Q: What does r2SCAN ΔSCF on r2SCAN+rVV10 geometries give for a Cl atom (in Cl2Ti; bonded to Ti, and to Zn of the surface) of the adsorbed product of the step TiCl3* → TiCl2* + Cl* (earlier: TiCl4 dissociates at its bond to Cl) on bare (10-10) facet of hexagonal wurtzite ZnO (at a coverage of 0.75/nm²) (remark: its lab check passed, but had no case like this; the product may have lower forms)?
A: The binding energy E_b of the chlorine 2p3/2 level with respect to the vacuum level of the surface without adsorbates (calibrated to one measured line) is 203.81 eV.

Task: estimate the r2SCAN ΔSCF on r2SCAN+rVV10 geometries result for a Cl atom (bonded to Hf; Cl-Hf 2.34 Å; one of 2 alike) of intact adsorbed HfCl4 on amorphous SiO2 with 2.1 OSiMe3 and 2.1 OH per nm² (coverage 0.69 per nm²) (remark: its lab check passed, but had no case like this; one small patch, and a learned potential made the glass; the surface is metastable, as it has a lower form).
Answer: binding energy E_b of the chlorine 2p3/2 level with respect to the vacuum level of the surface without adsorbates (calibrated to one measured line) 203.64 eV

Task: estimate the r2SCAN ΔSCF on r2SCAN+rVV10 geometries result for a Cl atom (bonded to Al; one of 2 alike) of intact adsorbed AlCl3 on p(2×2) asymmetric-dimer reconstruction of clean Ge(100) (at a coverage of 0.78/nm²) (remark: its lab check passed, but had no case like this).
Answer: binding energy E_b of the chlorine 2p3/2 level with respect to the vacuum level of the surface without adsorbates (calibrated to one measured line) 203.60 eV

Q: What does PBEsol ΔSCF on r2SCAN+rVV10 geometries give for a Cl atom (bonded to Si of the surface; one of 2 alike) of reacted SiCl4 (split into Cl2Si (on N) and 2 × Cl (on Si)) on clean (10-10) surface of β-Si3N4 (at a coverage of 0.76/nm²) (remark: its lab check passed, but had no case like this; other products may be lower)?
A: The binding energy E_b of the chlorine 2p3/2 level with respect to the vacuum level of the surface without adsorbates (calibrated to one measured line) is 205.26 eV.

Task: estimate the PBEsol ΔSCF on r2SCAN+rVV10 geometries result for a Cl atom (bonded to 2 Al; accepting an H bond from O) of intact adsorbed Al2Cl6 on hydroxylated (0001) surface of α-Al2O3 with a bridging OH density of 15.3 nm⁻² (at a coverage of 0.73/nm²) (remark: its lab check passed, but had no case like this; partly dissociated, with a bond stretched by over 18%).
Answer: binding energy E_b of the chlorine 2p3/2 level with respect to the vacuum level of the surface without adsorbates (calibrated to one measured line) 203.20 eV

Q: What does r2SCAN ΔSCF on r2SCAN+rVV10 geometries give for a Cl atom (in Cl5Si2; bonded to Si, and to Al of the surface) of reacted Si2Cl6 (split into Cl5Si2 (on Al) and Cl (on Al)) on clean Al(111) surface (at a coverage of 0.91/nm²) (remark: its lab check passed, but had no case like this; other products may be lower)?
A: The binding energy of the Cl 2p3/2 photoemission line (zero at the Fermi level, calibrated using one measured line) is 199.40 eV.

Task: estimate the HSE06 ΔSCF on r2SCAN+rVV10 geometries result for a Cl atom (in Cl4Si2; bonded to Si; one of 3 alike) of reacted Si2Cl6 (split into Cl4Si2 (on Cu and O) and 2 × Cl (on Cu)) on bare Cu2O(111) surface (at a coverage of 0.81/nm²) (remark: its lab check passed, but had no case like this; another termination may be more stable; the surface is metastable, as it has a lower form; other products may be lower).
Answer: binding energy E_b of the chlorine 2p3/2 level with respect to the vacuum level of the surface without adsorbates (calibrated to one measured line) 204.82 eV

Q: What does PBEsol ΔSCF on r2SCAN+rVV10 geometries give for a Cl atom (in AlCl2; bonded to Al, and to Ga of the surface) of reacted AlCl3 (split into AlCl2 (on Ga and O) and Cl (on Ga)) on clean (010) surface of β-Ga2O3 (at a coverage of 0.73/nm²) (remark: its lab check passed, but had no case like this; the surface is metastable, as it has a lower form; other products may be lower)?
A: The binding energy E_b of the chlorine 2p3/2 level with respect to the vacuum level of the surface without adsorbates (calibrated to one measured line) is 205.91 eV.

Task: estimate the r2SCAN ΔSCF on r2SCAN+rVV10 geometries result for a Cl atom (in Cl4Ta; bonded to Ta; one of 2 alike) of reacted TaCl5 (split into Cl4Ta (on In and O) and Cl (on In)) on bare bixbyite In2O3(111) (coverage 0.56 per nm²) (remark: its lab check passed, but had no case like this; other products may be lower).
Answer: binding energy E_b of the chlorine 2p3/2 level with respect to the vacuum level of the surface without adsorbates (calibrated to one measured line) 203.83 eV

Task: estimate the RPBE ΔSCF on r2SCAN+rVV10 geometries result for a Cl atom (bonded to Mo) of intact adsorbed MoOCl4 on bare CoSi2(111), ending in a Si-Co-Si trilayer (coverage 0.91 per nm²) (remark: its lab check passed, but had no case like this; partly dissociated, with a bond stretched by over 18%; at best metastable, as a reacted form is lower; a charge-transfer final state, so the main line may lie higher).
Answer: binding energy of the Cl 2p3/2 photoemission line (zero at the Fermi level, calibrated using one measured line) 197.67 eV

Task: estimate the r2SCAN ΔSCF result for an added Cl atom (bonded to 1 Al at 2.24 Å and 2 Hf at 2.59 to 2.63 Å; 1.9 Å into the amorphous HfO2 from the electrode's outer plane) at Cl on O's site (1.9 Å into the amorphous HfO2 from the electrode's outer plane) in a stack of a-HfO2 between two Ti3AlC(001) contacts (remark: atoms' shifts narrowly missed their lab check; one small model of the interface; the stack's own moments are left out; the oxide's binding energies are probably too high).
Answer: Cl 2p3/2 CEBE (zero at E_F, scale calibrated to one measured line) 200.48 eV

Task: estimate the RPBE ΔSCF on r2SCAN+rVV10 geometries result for a Cl atom (bonded to 3 W of the surface; one of 3 alike) of reacted PCl3 (split into P (on W) and 3 × Cl (on W)) on bare W(110) (coverage 0.88 per nm²) (remark: its lab check passed, but had no case like this; other products may be lower).
Answer: binding energy of the Cl 2p3/2 photoemission line (zero at the Fermi level, calibrated using one measured line) 199.60 eV

Q: What does HSE06 ΔSCF on r2SCAN+rVV10 geometries give for a surface Cl atom (with no bond; accepting an H bond from N; 1.0 Å below the adsorbate-free surface's top heavy atom) beside reacted tBuNH2 (bonded to the surface, from which Cl came loose) on Si(100)-(2×1), with one Cl on each dimer atom (coverage 0.85 per nm²) (remark: other products may be lower)?
A: The binding energy E_b of the chlorine 2p3/2 level with respect to the vacuum level of the surface without adsorbates (calibrated to one measured line) is 202.94 eV.

Q: What does PBEsol ΔSCF on r2SCAN+rVV10 geometries give for a Cl atom (bonded to B) of intact adsorbed BCl3 on structurally distorted (100)-oriented cubic TaN with a bare surface (at a coverage of 0.65/nm²) (remark: its lab check passed, but had no case like this; the thin slab distorts; the surface is metastable, as it has a lower form; the slab is probably too thin, so it may be 0.4 eV off; a bond of the surface opens)?
A: The binding energy of the Cl 2p3/2 photoemission line (zero at the Fermi level, calibrated using one measured line) is 200.22 eV.

Q: What does PBEsol ΔSCF on r2SCAN+rVV10 geometries give for a Cl atom (bonded to Mo, and to Ti of the surface; Cl-Mo 2.43 Å, Cl-surface Ti 2.65 Å) of intact adsorbed MoOCl4 on bare anatase TiO2(101) (coverage 0.86 per nm²) (remark: its lab check passed, but had no case like this; partly dissociated, with a bond stretched by over 18%; at best metastable, as a reacted form is lower)?
A: The binding energy E_b of the chlorine 2p3/2 level with respect to the vacuum level of the surface without adsorbates (calibrated to one measured line) is 204.09 eV.

Task: estimate the r2SCAN ΔSCF on r2SCAN+rVV10 geometries result for a Cl atom (bonded to Hf, and to Hf of the surface; accepting an H bond from O) of intact adsorbed HfCl4 on hydroxylated monoclinic HfO2(001), with 7.6 bridging OH per nm² (coverage 0.95 per nm²) (remark: its lab check passed, but had no case like this; partly dissociated, with a bond stretched by over 18%).
Answer: binding energy E_b of the chlorine 2p3/2 level with respect to the vacuum level of the surface without adsorbates (calibrated to one measured line) 203.88 eV

Q: What does PBEsol ΔSCF on r2SCAN+rVV10 geometries give for a Cl atom (bonded to Hf, and to 3 Ta of the surface; one of 2 alike) of intact adsorbed HfCl4 on bare Ta(110) (coverage 0.81 per nm²) (remark: its lab check passed, but had no case like this; partly dissociated, with a bond stretched by over 18%)?
A: The binding energy of the Cl 2p3/2 photoemission line (zero at the Fermi level, calibrated using one measured line) is 199.94 eV.

Q: What does RPBE ΔSCF on r2SCAN+rVV10 geometries give for a Cl atom (bonded to W, and to Rh of the surface; one of 2 alike) of intact adsorbed WCl6 on bare Rh(111) (coverage 1.01 per nm²) (remark: its lab check passed, but had no case like this; at best metastable, as a reacted form is lower)?
A: The binding energy of the Cl 2p3/2 photoemission line (zero at the Fermi level, calibrated using one measured line) is 198.58 eV.

Task: estimate the r2SCAN ΔSCF on r2SCAN+rVV10 geometries result for a Cl atom (in a molecule with no bond to the surface; bonded to Si; one of 3 alike) of intact adsorbed Si(nPr)Cl3 on clean Cu(111) surface (at a coverage of 1.14/nm²) (remark: its lab check passed, but had no case like this; at best metastable, as a reacted form is lower).
Answer: binding energy of the Cl 2p3/2 photoemission line (zero at the Fermi level, calibrated using one measured line) 200.27 eV

Q: What does HSE06 ΔSCF on r2SCAN+rVV10 geometries give for a Cl atom (bonded to 2 Zr of the surface) of reacted PCl3 (split into Cl2P (on O and Zr) and Cl (on Zr)) on bare (-111) surface of monoclinic ZrO2 (at a coverage of 0.75/nm²) (remark: its lab check passed, but had no case like this; other products may be lower)?
A: The binding energy E_b of the chlorine 2p3/2 level with respect to the vacuum level of the surface without adsorbates (calibrated to one measured line) is 203.29 eV.